Computed values

DFT (r2SCAN) run on YMnFeO4 [C2/m] finished: gain of a non-collinear order over the lowest collinear one = 0.0 meV per magnetic atom, gain of a non-collinear order with the crystal held = 0.0 meV per magnetic atom, gain of a non-coplanar order over the lowest flat or collinear one = 0.0 meV per magnetic atom, gain of the lowest order found, collinear or not, over the try's own = 0.0 meV per magnetic atom, net moment per magnetic atom with spins free to turn = 0.00 μB, magnetisation with spins free to turn = 0.00 T
DFT (r2SCAN) run on Mn3B [P6_322] finished: gain of a non-collinear order over the lowest collinear one = 55.4 meV per magnetic atom, gain of a non-collinear order with the crystal held = 60.9 meV per magnetic atom, gain of a non-coplanar order over the lowest flat or collinear one = 7.8 meV per magnetic atom, gain of the lowest order found, collinear or not, over the try's own = 55.4 meV per magnetic atom, angle between the nearest spins that lie on no one line = 134 °, net moment per magnetic atom with spins free to turn = 0.00 μB
DFT (r2SCAN) run on Mn6Au2Sn [P4/mmm] finished: gain of a non-collinear order over the lowest collinear one = 0.0 meV per magnetic atom, gain of a non-collinear order with the crystal held = 0.0 meV per magnetic atom, gain of a non-coplanar order over the lowest flat or collinear one = 0.0 meV per magnetic atom, gain of the lowest order found, collinear or not, over the try's own = 0.0 meV per magnetic atom, net moment per magnetic atom with spins free to turn = 0.00 μB, magnetisation with spins free to turn = 0.00 T
r²SCAN+U run on Li2FeScO4 [Imma] finished: gain of a non-collinear order over the lowest collinear one = 0.0 meV per magnetic atom, gain of a non-collinear order with the crystal held = 0.0 meV per magnetic atom, gain of a non-coplanar order over the lowest flat or collinear one = 0.0 meV per magnetic atom, gain of the lowest order found, collinear or not, over the try's own = 0.0 meV per magnetic atom, net moment per magnetic atom with spins free to turn = 0.00 μB, magnetisation with spins free to turn = 0.00 T
DFT (r2SCAN) run on Mn3SnN antiperovskite finished: gain of a non-collinear order over the lowest collinear one = 14.9 meV per magnetic atom, gain of a non-collinear order with the crystal held = 21.6 meV per magnetic atom, gain of a non-coplanar order over the lowest flat or collinear one = 0.0 meV per magnetic atom, gain of the lowest order found, collinear or not, over the try's own = 14.9 meV per magnetic atom, angle between the nearest spins that lie on no one line = 120 °, net moment per magnetic atom with spins free to turn = 0.00 μB
DFT (LDA) run on Mn4Si [I4/m] finished: gain of a non-collinear order over the lowest collinear one = 27.0 meV per magnetic atom, gain of a non-collinear order with the crystal held = 26.2 meV per magnetic atom, gain of a non-coplanar order over the lowest flat or collinear one = 0.0 meV per magnetic atom, gain of the lowest order found, collinear or not, over the try's own = 83.3 meV per magnetic atom, angle between the nearest spins that lie on no one line = 93 °, net moment per magnetic atom with spins free to turn = 0.00 μB
r²SCAN+U run on BaMn3O4 [I-42m] finished: gain of a non-collinear order over the lowest collinear one = 4.5 meV per magnetic atom, gain of a non-collinear order with the crystal held = 4.2 meV per magnetic atom, gain of a non-coplanar order over the lowest flat or collinear one = 0.0 meV per magnetic atom, gain of the lowest order found, collinear or not, over the try's own = 4.5 meV per magnetic atom, angle between the nearest spins that lie on no one line = 131 °, net moment per magnetic atom with spins free to turn = 0.53 μB
DFT (r2SCAN) run on Ni3Fe2Te2O12 [R3] finished: gain of a non-collinear order over the lowest collinear one = 0.0 meV per magnetic atom, gain of a non-collinear order with the crystal held = 0.0 meV per magnetic atom, gain of a non-coplanar order over the lowest flat or collinear one = 0.0 meV per magnetic atom, gain of the lowest order found, collinear or not, over the try's own = 0.0 meV per magnetic atom, net moment per magnetic atom with spins free to turn = 1.60 μB, magnetisation with spins free to turn = 0.47 T
DFT (r2SCAN) run on Cu2Fe5S8 [P1] finished: gain of a non-collinear order over the lowest collinear one = 0.0 meV per magnetic atom, gain of a non-collinear order with the crystal held = 0.0 meV per magnetic atom, gain of a non-coplanar order over the lowest flat or collinear one = 0.0 meV per magnetic atom, gain of the lowest order found, collinear or not, over the try's own = 0.0 meV per magnetic atom, net moment per magnetic atom with spins free to turn = 0.80 μB, magnetisation with spins free to turn = 0.16 T
DFT (r2SCAN) run on CuGeO3 [P2/m] finished: gain of a non-collinear order over the lowest collinear one = 0.0 meV per magnetic atom, gain of a non-collinear order with the crystal held = 0.0 meV per magnetic atom, gain of a non-coplanar order over the lowest flat or collinear one = 0.0 meV per magnetic atom, gain of the lowest order found, collinear or not, over the try's own = 0.0 meV per magnetic atom, net moment per magnetic atom with spins free to turn = 0.00 μB, magnetisation with spins free to turn = 0.00 T